1. Ga$_4$Te$_2$SeS (space group P3m1, trigonal): PET-OMAD-S+D3(BJ) (machine-learned potential) volume 24.5 Å³ per atom